Computed values

With detailed balance with unit sticking on rev-vdW-DF2, we obtain for the SiH₃Br adsorbate on the Si termination of HfSi(210) (axis convention b < c < a) (remark: this method missed its lab check on binding energies; some starts fell apart, so it may be short-lived) a log10(k_des/s⁻¹) at 200 °C of -1.8, a log10(k_des/s⁻¹) at 300 °C of 1.4 and a log10(k_des/s⁻¹) at 400 °C of 3.6. With detailed balance with unit sticking on r2SCAN+rVV10//rev-vdW-DF2, we obtain for Hhfac adsorbed on Ir(100) (Hhfac: hexafluoroacetylacetone (enol)) (remark: the same calculation in rev-vdW-DF2 missed its lab check on binding energies) a log10(k_des/s⁻¹) at 200 °C of -12.7, a log10(k_des/s⁻¹) at 300 °C of -7.1 and a log10(k_des/s⁻¹) at 400 °C of -3.2. Calculations on CH₃C(CH₂)NH₂* on Al/Cu-terminated η2-CuAl(001), Miller indices in the b < c < a setting with detailed balance with unit sticking on RPBE//rev-vdW-DF2 (remark: the same calculation in rev-vdW-DF2 missed its lab check on binding energies) yield a log10(k_des/s⁻¹) at 200 °C of 8.6, a log10(k_des/s⁻¹) at 300 °C of 10.4 and a log10(k_des/s⁻¹) at 400 °C of 11.6. With detailed balance with unit sticking on rev-vdW-DF2, we obtain for the cyclo[CH₂CH₂CH₂CH₂CH₂] surface species on rhodium (100) (remark: this method missed its lab check on binding energies) a log10(k_des/s⁻¹) at 200 °C of 9.0, a log10(k_des/s⁻¹) at 300 °C of 10.2 and a log10(k_des/s⁻¹) at 400 °C of 11.1. Calculations on Ni(tmeda)Cl2 adsorbed on Al-terminated NiAl(100) (tmeda: tetramethylethylenediamine) with detailed balance with unit sticking on RPBE//rev-vdW-DF2 (remark: the same calculation in rev-vdW-DF2 missed its lab check on binding energies; may be bound too weakly, as this method favours another spin; some starts fell apart, so it may be short-lived) yield a log10(k_des/s⁻¹) at 200 °C of -16.9, a log10(k_des/s⁻¹) at 300 °C of -10.9 and a log10(k_des/s⁻¹) at 400 °C of -6.7. With detailed balance with unit sticking on optB88-vdW//rev-vdW-DF2, we obtain for C₆H₆ on a tetragonal MoSi₂(110) surface terminated by both Mo and Si atoms (remark: the same calculation in rev-vdW-DF2 missed its lab check on binding energies) a log10(k_des/s⁻¹) at 200 °C of 7.3, a log10(k_des/s⁻¹) at 300 °C of 8.6 and a log10(k_des/s⁻¹) at 400 °C of 9.6. Calculations on SiH3N(CH3)2 adsorbed on Ni/Si-terminated NiSi(010) (axes b < a < c) with detailed balance with unit sticking on r2SCAN+rVV10//rev-vdW-DF2 (remark: the same calculation in rev-vdW-DF2 missed its lab check on binding energies; some starts fell apart, so it may be short-lived) yield a log10(k_des/s⁻¹) at 200 °C of -2.5, a log10(k_des/s⁻¹) at 300 °C of 1.3 and a log10(k_des/s⁻¹) at 400 °C of 3.9. With detailed balance with unit sticking on r2SCAN+rVV10//rev-vdW-DF2, we obtain for RuF₅ on Al/Ru-terminated RuAl(110) (remark: the same calculation in rev-vdW-DF2 missed its lab check on binding energies; the slab's lower magnetic state isn't used) a log10(k_des/s⁻¹) at 200 °C of -40.4, a log10(k_des/s⁻¹) at 300 °C of -30.3 and a log10(k_des/s⁻¹) at 400 °C of -23.2. Calculations on cyclo[CH₂CH₂CH₂CH₂CH₂] on Al-terminated D0₂₃-type ZrAl₃(110) with detailed balance with unit sticking on rev-vdW-DF2 (remark: this method missed its lab check on binding energies) yield a log10(k_des/s⁻¹) at 200 °C of 11.7, a log10(k_des/s⁻¹) at 300 °C of 12.3 and a log10(k_des/s⁻¹) at 400 °C of 12.7. With detailed balance with unit sticking on optB88-vdW//rev-vdW-DF2, we obtain for SiF₂I₂/ZrSi₂(021) (c < a < b setting, Si-terminated) (remark: the same calculation in rev-vdW-DF2 missed its lab check on binding energies; some starts fell apart, so it may be short-lived) a log10(k_des/s⁻¹) at 200 °C of 10.2, a log10(k_des/s⁻¹) at 300 °C of 11.2 and a log10(k_des/s⁻¹) at 400 °C of 11.9. Calculations on MoH2Cp2 adsorbed on Mo(110) with detailed balance with unit sticking on rev-vdW-DF2 (remark: this method missed its lab check on binding energies; an adsorbate's ring lies on the surface, and has nearly left its metal; some starts fell apart, so it may be short-lived) yield a log10(k_des/s⁻¹) at 200 °C of -32.6, a log10(k_des/s⁻¹) at 300 °C of -23.8 and a log10(k_des/s⁻¹) at 400 °C of -17.7. With detailed balance with unit sticking on r2SCAN+rVV10//rev-vdW-DF2, we obtain for Ni(iPr-dad)2 adsorbed on Ni(111) (iPr-dad: 1,4-diisopropyl-1,4-diazabutadiene) (remark: the same calculation in rev-vdW-DF2 missed its lab check on binding energies) a log10(k_des/s⁻¹) at 200 °C of -17.2, a log10(k_des/s⁻¹) at 300 °C of -10.4 and a log10(k_des/s⁻¹) at 400 °C of -5.6.